Within DFT (LDA), a P-on-C substitution (PC) (site 5 of 5) in monoclinic Si6C5Ge in #6 (10% P-doped) is found to have a N(E) within ~0.4 eV of EF of 0.120 states/eV per atom.